Computed values

formula; theory; remark; static relative permittivity
ZrO2-Ta2O5-La2O3 glass (molar ratio 85.1:12.1:2.9); DFT-r2SCAN; a learned potential made the glass; 22.362
Hf0.45Mg0.39Zr0.16O1.45N0.11 glass; DFT-r2SCAN; a learned potential made the glass; 17.504
TiO2-SiO2-HfO2 glass (molar ratio 47:27:26); DFT-r2SCAN; a learned potential made the glass; 13.672
amorphous Nb63Si29Ti8 oxide; DFT-r2SCAN; a learned potential made the glass; 16.393
Ta2O5-TiO2-SrO glass (molar ratio 52.7:29:18.3); DFT-r2SCAN; a learned potential made the glass; 18.568
La2O3-TiO2-ZrO2 glass (molar ratio 49.3:31.3:19.4); DFT-r2SCAN; a learned potential made the glass; 25.549
Se54Ge39Te7 glass; DFT-r2SCAN; a learned potential made the glass; 12.022
amorphous Ge8Se92; DFT-r2SCAN; a learned potential made the glass; 7.865
Ta2O5-Al2O3-La2O3 glass (molar ratio 63:24:13); DFT-r2SCAN; a learned potential made the glass; 16.137
Zr0.86Sc0.08Hf0.06O1.6N0.24 glass; DFT-r2SCAN; a learned potential made the glass; 25.136
Si0.7Al0.22Ba0.08O0.83N0.65 glass; DFT-r2SCAN; a learned potential made the glass; 7.977
amorphous Zr35Ta30Hf18La17 oxide; DFT-r2SCAN; a learned potential made the glass; 21.291
Ge49Se33Sb18 glass; DFT-r2SCAN; a learned potential made the glass; 25.785
amorphous La50Ta50 oxide; DFT-r2SCAN; a learned potential made the glass; 20.673
ZrO2-Ta2O5 glass (molar ratio 89.5:10.5); DFT-r2SCAN; a learned potential made the glass; 22.940
HfO2-MgO-Al2O3 glass (molar ratio 87.2:10.3:2.6); DFT-r2SCAN; a learned potential made the glass; 18.776